Calculated properties

We ran BEEF-vdW + harmonic transition-state theory on rescaled rev-vdW-DF2 geometries and vibrations on inward diffusion of O at the Si-terminated MnP-type RhSi(011) surface (axes b < a < c, 1.3 O atoms/nm², from its most stable site up to 2.15 Å deep to that 2.15 to 4.3 Å deep) (remark: not checked against measurements) and found that its log₁₀[k(200 °C)/s⁻¹] is 9.4, its log₁₀[k(300 °C)/s⁻¹] is 10.0 and its log₁₀[k(400 °C)/s⁻¹] is 10.5.
We ran ωB97M-V/SMD//B3LYP-D4 on the Ge–Si bond-breaking step for Ge(OSiH3)2(SiH3)-SiH3 + HF2⁻ in aqueous solution (cluster model of the SiGe underlying the native oxide) (3 additional explicit water molecules, 1 M etchant, associative mechanism) (remark: this method missed its lab check; rough, as its top isn't a saddle; ωB97M-V's barriers for Ge and SiGe are far above those from measured etch rates) and found that its Gibbs free energy of activation ΔG‡ at 25 °C for the greatest climb from the reactants or any previously reached minimum is 141.9 kJ mol⁻¹, its log10(k_Eyring/s⁻¹) per bond at 25 °C with 1 mol/L etchant is -12.1 and its log k2 (Eyring, per bond, k2 in M⁻¹ s⁻¹, 25 °C, infinite dilution) is -12.1.
We ran rev-vdW-DF2 on Ir(CH2CHCH)(CO)3 adsorbed on Al/Ir-terminated IrAl(110) and found that its shortest Ir–Al bond length between adsorbate and surface is 2.47 Å, its shortest adsorbate-surface Ir-Ir bond length is 2.79 Å, its shortest C–Ir bond length between adsorbate and surface is 2.05 Å, its shortest C–Al bond length between adsorbate and surface is 2.31 Å, its r_max(Ir–C), adsorbate-internal bonds is 2.29 Å and its max. C-C bond length (adsorbate) is 1.49 Å.
When the etch step (*O)SiF3 + CH3F(g) → *OCH3 + SiF4(g) (CH3F breaking the last Si-O back bond; once the site has reacted with 1 HF) on amorphous SiO2 with 4.1 × 10¹⁴ F atoms/cm² (four-coordinate Si site, Si-F = 1.56/1.57/1.57 Å and Si-O = 1.61 Å in the initial state, 1.61 Å bond dissociates, 1.45 nm² periodic cell) is calculated with HSE06-D3(BJ)//r2SCAN+rVV10 with a CCSD(T) cluster correction (remark: not checked against measurements; one patch of a glass that a learned potential made; one site of one small amorphous model; the surface is metastable, as it has a lower form), the ΔE_ads prior to reaction (< 0 when bound) is -0.15 eV, the ΔE_rxn with reactants and products at infinite separation is -0.07 eV and the reaction energy ΔEr (free reactants to adsorbed products, desorption excluded) is -0.44 eV.